Q: What does rigid-ion Morse (force field) give for Ba4SrZr5O15 [Cmmm]?
A: The modulus of rigidity (Hill average) is 103.1 GPa, the Young's modulus (Voigt–Reuss–Hill average) is 259.9 GPa, the isotropic Poisson ratio (VRH) is 0.260, the polycrystalline longitudinal sound velocity is 7.266 km/s, the transverse wave speed cT in a polycrystalline solid is 4.138 km/s and the Debye temperature derived from elastic moduli is 559.0 K.

Task: estimate the GW (G₀W₀@PBE) result for cubic SrTiO3 [Pm-3m] (-1.2% biaxial strain in the (110) plane).
Answer: calculated Eg 3.2 eV
When unstrained SrTiO3 (cubic perovskite, Pm-3m) is measured, the band gap is 3.2 eV.

Q: What does DFT-LDA give for SnCO4 [P4/nbm]?
A: The formation energy from the elements is -1.2 eV per atom.

Q: What does GLLB-SC give for magnesium metastannate (MgSnO3) [R32] (under uniaxial strain of -2.4% in the [11-20] direction)?
A: The calculated Eg is 4.8 eV.
Measurements on MgSnO3 (phase not stated) find an optical gap of 3.38 eV (film, direct allowed, spray-deposited from 1:1 Mg:Sn solution, annealed at 500 C, Tauc plot).

Q: What does HSE06 hybrid DFT give for 6H-SiC [P63mc] (-1.6% biaxial strain in the (0001) plane)?
A: The calculated Eg is 2.9 eV.
In experiments on unstrained SiC (6H, P63mc), the band gap is 3.0 eV (indirect).

Q: What does DFT (PBE) give for C15 CaPd2 [Fd-3m]?
A: The near-Fermi-level density of states (DOS, window half-width ≈ 0.2 eV) is 0.573 states/eV per atom.

Task: estimate the DFT (PBE) result for Pt4SiGe5 [Imm2].
Answer: near-Fermi-level density of states (DOS, window half-width ≈ 0.2 eV) 0.492 states/eV per atom

Task: estimate the DFT (PBE) result for Co3Ni2Si10 [C2/m].
Answer: V/N 13 Å³/atom